{"compound": "double perovskite TaScCa2O6", "method": "DFT-r2SCAN", "shear modulus of elasticity [GPa]": 98, "tensile modulus [GPa]": 247}
{"compound": "RhNi", "space_group": "P4/mmm", "method": "DFT-r2SCAN", "volume per atom [Å^3/atom]": 12.5}